First-principles data

- barium digermanate (C2/c): LDA (remark: doubtful: it includes the strain energy of another functional's geometry) formation energy from the elements -2.30 eV atom⁻¹
- ZnHg3Se4 (R3m): HSE06 (remark: doubtful: it includes the strain energy of another functional's geometry) formation energy from the elements -0.43 eV atom⁻¹
- TiIrRuGe (I-4m2): PBEsol formation energy from the elements -0.64 eV atom⁻¹
- Cd2PbSeS2 (Cm): TPSS (remark: doubtful: it includes the strain energy of another functional's geometry) formation energy from the elements -0.50 eV atom⁻¹
- InRbO2 (R-3m): PBEsol formation energy from the elements -1.61 eV atom⁻¹
- InNaS2 (P3m1): SOGGA formation energy from the elements -0.81 eV atom⁻¹
- GaPt2Mn (Fm-3m): LDA formation energy from the elements -0.33 eV atom⁻¹
- CuNbHf (P4/nmm): mBEEF formation energy from the elements -0.12 eV atom⁻¹
- copper(I) hexafluoroantimonate (R-3): rVV10 (remark: doubtful: it includes the strain energy of another functional's geometry) formation energy from the elements -2.09 eV atom⁻¹
- Cs2RbAgF4 (Immm): r2SCAN formation energy from the elements -2.40 eV atom⁻¹
- Cd3MgBa2Sb4 (C222): LDA (remark: doubtful: it includes the strain energy of another functional's geometry) formation energy from the elements -0.56 eV atom⁻¹
- Sc4S (R-3m): optB88-vdW formation energy from the elements -0.80 eV atom⁻¹